Calculated properties

* YAgZn4 (F-43m): r²SCAN Y 4d partial density of states at the Fermi level per eV per Y atom 1.26, Ag 4d partial density of states at the Fermi level per eV per Ag atom 0.11, Zn 3d partial density of states at the Fermi level per eV per Zn atom 0.012
* Ag6SnBi (P-6m2): r²SCAN CIE L* 85, CIELAB a* 1, CIELAB b* (+ yellow, − blue) 0.00, chroma (C*<sub>ab</sub>) 1
* intermetallic Ca<sub>2</sub>Pt<sub>3</sub>AgSn<sub>4</sub> (P-4m2): r²SCAN real part of the dielectric constant at a wavelength of 633 nm -9.2, imaginary permittivity ε″ at 633 nm 13
* MgO<sub>4</sub>Te (P2/c): r²SCAN electron effective mass along the b axis 0.36 m_0, electron effective mass along a direction 29° from the reciprocal axis c* 0.38 m_0, electron effective mass in a direction tilted 29 degrees from the a axis 0.48 m_0
* MnSTe (P3m1): r²SCAN+rVV10 principal component of the electric field gradient at the sulfur site 0.52 ×10²¹ V/m², EFG asymmetry parameter η at the S site 0.00, absolute value of the nuclear quadrupole coupling constant of sulfur 0.865 MHz, highest nuclear quadrupole resonance frequency of sulfur 0.432 MHz
* intermetallic CaYZnIn (P4mm): r²SCAN Y 4d electron count per atom (filled states) 2.4, barycentre of the filled part of the Y 4d band referenced to the Fermi energy -1.79 eV, Zn 3d electron count per atom (filled states) 10, barycentre of the filled part of the Zn 3d band referenced to the Fermi energy -7.24 eV, In 5s electron count per atom (filled states) 1.4, barycentre of the filled part of the In 5s band referenced to the Fermi energy -5.43 eV
* Rb2USCl5 (I4mm): r²SCAN+U effective hole mass parallel to the ab plane 7.6 m_0, c-axis hole mass m<sub>h</sub>,c 2.3 m_0
* intermetallic RhIr<sub>4</sub> (I4/m): r²SCAN ρλ along the worst axis 4.36 ×10⁻¹⁶ Ω m²
* CrMnYO6 (P-31c, trigonal): r²SCAN+U absolute value of the nuclear quadrupole coupling constant of oxygen 2.54 MHz, highest nuclear quadrupole resonance frequency of oxygen 0.734 MHz
* RbCrSnO<sub>4</sub> (rubidium chromium tin oxide) (Pm): r²SCAN+U principal component of the electric field gradient at the rubidium site -11.1 ×10²¹ V/m², EFG asymmetry parameter η at the Rb site 0.35, absolute value of the nuclear quadrupole coupling constant of rubidium 36.0 MHz, highest nuclear quadrupole resonance frequency of rubidium 18.3 MHz, principal component of the electric field gradient at the chromium site 1.83 ×10²¹ V/m², EFG asymmetry parameter η at the Cr site 0.31
* AlZnCe3S7 (P63, hexagonal): r²SCAN shifted to the HSE06 gap direct optical absorption onset E<sub>onset</sub> at 1 μm⁻¹ 3.40 eV, calculated excess of the optical onset over the energy gap 0.27 eV, direct optical absorption onset E<sub>onset</sub> at 10 μm⁻¹ 5.11 eV, α<sub>dir</sub>(589 nm) 0.00 per μm, ideal solar cell efficiency η (thickness L = 0.5 μm, direct absorption) 1.2 %
* Fe2HoB2 (I4/mmm, tetragonal): r²SCAN electronic density of states at the Fermi level N(E<sub>F</sub>) 0.29 per eV per atom